Computed values

According to HSE06 hybrid DFT, Mg on Hf's site next to Ta on Hf's site in monoclinic HfO2 in P21/c (charge -2, spin 1/2, about C1 symmetry, nucleus: Hf with 7 O at 2.06 to 2.24 Å, 3.44 Å from the atom with the most spin) (remark: hardly checked against measurements for such a metal; the isotropic part lacks core polarization) has an isotropic component of the ¹⁷⁷Hf hyperfine tensor of 11.1 MHz and an axial part (A∥ − A_iso)/2 of the ¹⁷⁷Hf hyperfine tensor of 0.34 MHz.